Mg14AlSi [Amm2]
functional: r²SCAN
d_NN(Mg–Si): 2.98 Å
d_NN(Mg–Al): 2.99 Å
Mg–Mg nearest-neighbor distance: 3.03 Å

Pa1 Rb3 Se6 Sr2 [C2/m]
functional: r2SCAN+rVV10
d_NN(Pa–Se): 2.81 Å
d_NN(Sr–Se): 3.10 Å
d_NN(Rb–Se): 3.38 Å

C2H8AuClN4S2 [C2/c]
functional: r2SCAN+rVV10
d_NN(N–H): 1.01 Å
d_NN(C–N): 1.33 Å
d_NN(C–S): 1.72 Å
d_NN(H–Cl): 2.24 Å
d_NN(Au–S): 2.29 Å

C32H28F6N8O4Zn [P-1]
functional: r2SCAN+rVV10
d_NN(C–H): 1.08 Å
d_NN(C–O): 1.24 Å
d_NN(C–N): 1.32 Å
d_NN(C–F): 1.35 Å
C–C nearest-neighbor distance: 1.37 Å
d_NN(Zn–O): 2.12 Å